First-principles data

formula; symmetry; functional; remark; result
Ba2YLuO5; P1, no. 1; HSE06 hybrid DFT; -; mean Y–neighbor distance (4 nearest neighbors) 2.188 Å
In3GaAs3Sb; Pmm2; optB88-vdW; doubtful: it includes the strain energy of another functional's geometry; formation energy from the elements -0.17 eV per atom